Simulation summary

Within r²SCAN, a neutral missing gallium atom (site 2 of 3) in ZnGa₈Al₂ (space group P4/mmm) (relative to the pure elements, supercell of 33 atoms) (remark: doubtful) is found to have a ΔE_f of 0.05 eV. A neutral missing copper atom in H₄CuBO₄Cl (space group P4/n) (relative to the pure elements, supercell of 44 atoms) was studied in r²SCAN, where its ΔE_f equals 3.90 eV. Within GGA-PBEsol, a neutral S vacancy (next to 1 Cd and 3 Zn) in CdZn2S2Te (space group P3m1) (24-atom cell, from the pure elements) is found to have a ΔE_f of 3.11 eV. A neutral missing nickel atom (next to 2 Cr and 10 Ni) in CrNi₇ (space group Fm-3m) (32-site supercell, μ_Ni at the Ni-rich limit) was studied in r²SCAN (remark: doubtful), where its ΔE_f equals 1.75 eV. Within r²SCAN, a neutral missing lead atom (next to 6 Se) in Pb₃Se₂Te (space group P-3m1) (relative to the pure elements, supercell of 24 atoms) is found to have a ΔE_f of 2.46 eV. Within HSE, the neutral hydrogen interstitial in Fr₂NiF₆ (space group Fm-3m) (relative to the pure elements, supercell of 36 atoms) (remark: doubtful: it includes the strain energy of another functional's geometry) is found to have a ΔE_f of 2.29 eV. Within HSE, the neutral nitrogen interstitial in ordered Zr₀.₈Ti₀.₂C (space group R-3m) (relative to the pure elements, supercell of 30 atoms) (remark: doubtful: it includes the strain energy of another functional's geometry) is found to have a ΔE_f of 2.07 eV. Within GGA-PBEsol, the neutral hydrogen interstitial in SrMg₂Rh₂ (space group I4/mmm) (relative to the pure elements, supercell of 25 atoms) is found to have a ΔE_f of -0.64 eV.